Calculated properties

1. TiPdSi<sub>2</sub> (space group Pmc2<sub>1</sub>, No. 26), (010) slab, 4.8 Å film: PBEsol γ<sub>surf</sub> 1.4 J/m²
2. thenardite (disodium sulfate) (space group Fddd, No. 70), (001) slab, 9.4 Å film: MACE-MPA-0 (machine-learned potential) γ<sub>surf</sub> 0.3 J/m²
3. TaNb3O8 (space group Cmmm), (100) surface, 3.5 Å film: MACE-MPA-0 (machine-learned potential) γ<sub>surf</sub> 1.1 J/m²
4. WC-type niobium(III) nitride, (11-20) slab, 7.3 Å film: PET-MAD-S 1.6 (machine-learned potential) γ<sub>surf</sub> 3.3 J/m²
5. α-quartz silicon(IV) oxide, (0001) slab, 10.9 Å film: MACE-MPA-0 (machine-learned potential) γ<sub>surf</sub> 2.2 J/m² [measured: SiO2 (quartz, P3121): mean surface energy = 0.78 J/m² (powder)]
6. FeGa3 (space group P42/mnm), (001) surface, 9.9 Å film: PBEsol (remark: doubtful: it includes the strain energy of another functional's geometry) γ<sub>surf</sub> 2.0 J/m²
7. PtNiAl<sub>3</sub> (space group P3m1, No. 156), (11-20) slab, 6.2 Å film: SevenNet-l3i5 (machine-learned potential) γ<sub>surf</sub> 1.4 J/m²
8. RbLaO2 (space group R-3m), (11-20) surface, 7.5 Å film: PBE γ<sub>surf</sub> 0.7 J/m²
9. wurtzite indium mononitride, (10-10) slab, 9.1 Å film: LDA γ<sub>surf</sub> 1.5 J/m²
10. Fe<sub>3</sub>Co<sub>2</sub>Al (space group P4/mmm, No. 123), (110) slab, 3.9 Å film: EAM (force field) γ<sub>surf</sub> 1.6 J/m²
11. Sn<sub>2</sub>CGe (space group R3m, No. 160), (11-20) slab, 7.8 Å film: PBEsol γ<sub>surf</sub> 0.6 J/m²
12. GaAlAsSb (space group R3m), (11-20) surface, 6.4 Å film: PBE γ<sub>surf</sub> 0.5 J/m²
13. zinc-blende CdSe (space group F-43m), (110) surface, 8.6 Å film: PET-OMat-S (machine-learned potential) γ<sub>surf</sub> 0.3 J/m²
14. IrPt (space group C2/m, No. 12), (100) slab, 9.0 Å film: PBE γ<sub>surf</sub> 1.8 J/m²
15. cuprite red copper oxide, (111) slab, 9.7 Å film: PBEsol (remark: doubtful: it includes the strain energy of another functional's geometry) γ<sub>surf</sub> 1.1 J/m²
16. Al3BAs4 (space group R3m), (11-20) surface, 7.7 Å film: PBE (remark: doubtful: it includes the strain energy of another functional's geometry) γ<sub>surf</sub> 0.6 J/m²